{"formula": "Sr3Au2Al7", "sg": "R-3m, #166", "xc": "r²SCAN", "worst-axis resistivity scaling figure of merit ρ_0 × λ [×10⁻¹⁶ Ω m²]": 22.0}